Calculated properties

compound, space group, case, functional, result
orthorhombic ordered CdHf0.5Zr0.5N2, "Imma, no. 74", "ordered, space group Imma, 62% unlike pairs", DFT-LDA, density of states within about 0.4 eV of the Fermi level 0.121 states/eV per atom
tetragonal ordered BaCoSi0.25Ge0.75, "I4mm, no. 107", "(001) biaxial strain, ε = +1%", r²SCAN, "density of states within about 0.4 eV of the Fermi level 0.717 states/eV per atom; energy relative to the unstrained cell 1.610 meV/atom; mean in-plane stress, positive in tension 0.930 GPa"
BaSc2Te4O12, P-1, -2.4% uniaxial strain along [100], r²SCAN, longest distance from Sc to its first shell of neighbours 2.202 Å; mean transverse strain 1.220 %
orthorhombic Ta2WVS8, "Imm2, no. 44", external pressure of 1 GPa, r²SCAN+rVV10, density of states within about 0.4 eV of the Fermi level 0.515 states/eV per atom
monoclinic RbMnSe2, "C2/c, no. 15", -, HSE, net magnetic moment 0.00 μB/atom
orthorhombic SbGaO3, "Pnma, no. 62", keeping the SbInO3 lattice, HSE, calculated smallest direct gap 3.380 eV; median energy of the optical transitions 7.300 eV
hexagonal Hf4MgC2As, "P-6m2, no. 187", -, GGA-PBEsol, volume 16.7 Å³/atom
tetragonal Cu3BS4, "I-42m, no. 121", -, HSE, formation energy -0.31 eV/atom